Computed values

L10 CdPt; DFT (r2SCAN); unit cell dimension a 2.9768 Å; lattice constant c 3.8414 Å